InGaAlAs3 (P3m1)
functional: HSE06@PBE
calculated VBM–CBM gap: 0.90 eV

InPt (Pm-3m), on the lattice of InRh
functional: PW91
calculated VBM–CBM gap: 0.00 eV

Mg3Na2P2S (P4/mmm), on the lattice of Mg3Ag2P2S
functional: r2SCAN+D4
calculated VBM–CBM gap: 0.00 eV

anti-Ruddlesden–Popper Ba4As2O (I4/mmm)
functional: HSE06
calculated VBM–CBM gap: 1.21 eV